DFT results

NbRuCo$_4$ in F-43m, substitutional iridium on the cobalt site, substituted fraction x = 1/16 | HSE06 hybrid DFT (remark: doubtful: the cells may be in different spin or electronic states, so their differences needn't come from the stated change) | density of states N(E) averaged over approximately E$_F$ ± 0.4 eV 0.416 states/eV per atom | spin polarisation in the vicinity of the Fermi level -29.92 % | total spin magnetic moment of the cell 34.44 μB | largest atomic spin magnetic moment 2.229 μB
Sc$_6$S$_5$ in C2/m | r2SCAN+SOC | density of states N(E) averaged over approximately E$_F$ ± 0.4 eV 0.502 states/eV per atom
Pb$_4$S$_2$SeTe in P4mm, substitutional iodine on the tellurium site, substituted fraction x = 1/4 | BEEF-vdW | calculated largest eigenvalue gap in the neighborhood of the Fermi level 0.614 eV | calculated occupied-unoccupied gap 0.000 eV
Ir$_2$CoNiAl$_4$ in P4/mmm, substitutional iron on the nickel site, substituted fraction x = 1/4 | HSE06 hybrid DFT | ΔE$_{sub}$ 1.42 eV
HfRh$_6$Ge$_3$P in P-6m2, substitutional tin on the germanium site, substituted fraction x = 1/9 | HSE06 hybrid DFT (remark: doubtful: it includes the strain energy of another functional's geometry) | ΔE$_{sub}$ 0.87 eV
Y2Ni3Cu in P63/mmc, neutral Cu-on-Y antisite, 36-atom cell, from the pure elements | optB88-vdW (remark: doubtful: it includes the strain energy of another functional's geometry) | E$_{form}$ 0.24 eV
In2Al4P5Sb in Cm | r2SCAN meta-GGA | lattice constant a 13.35 Å | b-axis length 4.031 Å | length of lattice vector c 11.45 Å
(100) MgHgTe$_2$ surface in Pmn2$_1$, 9.2 Å thick | HSE06 hybrid DFT | calculated band gap 2.15 eV
In$_2$S$_3$ in Cm, 2D sheet, 1L | rVV10 | hole eff. mass (directional harmonic avg.) 0.813 m₀
(110) Mg$_2$Hf$_2$Ti surface in I4/mmm, 6.4 Å thick | DFT (PBEsol) | density of states N(E) averaged over approximately E$_F$ ± 0.2 eV 1.311 states/eV per atom
Hf$_3$Co$_4$Ge$_2$Si$_2$ in Immm, neutral antisite germanium on the cobalt sublattice, 33-atom supercell, referenced to the pure elements | PET-OMat-S (machine-learned potential) | E$_{form}$ 1.60 eV
Bi$_2$O$_2$BrI, neutral antisite iodine on the bromine sublattice in a sheet, simulation box of 24 atoms | r2SCAN meta-GGA | calculated largest eigenvalue gap in the neighborhood of the Fermi level 1.895 eV | calculated occupied-unoccupied gap 1.895 eV